Compound; Symmetry; Method; Lowest optical-branch frequency at the BZ center (negative for an imaginary mode) [cm⁻¹]
magnesium lanthanum germanide (Mg3La4Ge); P4/mmm, no. 123; DFT (PBEsol); 44.26
Al2AsSb; R-3m; DFT (PBEsol); 95.71
palladium silver fluoride (PdAgF4); C2/m, no. 12; DFT (PBEsol); 42.35
YScMn2CSi2; Cm, no. 8; PET-OMat-S (machine-learned potential); 166.5